Computed values

crystal; theory; shortest bond from adsorbate C to surface Pt [Å]; longest C-C bond length within the adsorbate [Å]; longest C-H bond length within the adsorbate [Å]
CCHCHCHCH ring adsorbed on Pt(111); rev-vdW-DF2; 1.99; 1.52; 1.10